[HSE06 ΔSCF] Si3N4 on the polar faces of Al0.25Ga0.75N, Si atom (bonded to 4 N at 1.64 to 1.81 Å; 1.6 Å from the defect's centre; 4.3 Å into the amorphous Si3N4 from the interface at the N face (000-1) of Al0.25Ga0.75N) at an N dangling bond (backed by two Si) (charge -1; 3.5 Å into the amorphous Si3N4 from the interface at the N face (000-1) of Al0.25Ga0.75N) in a stack (remark: atoms' shifts narrowly missed their lab check; one small model of the interface; the frozen core made Si's shifts 12% too large in test molecules): core-level Si 2p binding-energy shift (relative to the mean line inside the amorphous Si3N4 without the defect) = -1.05 eV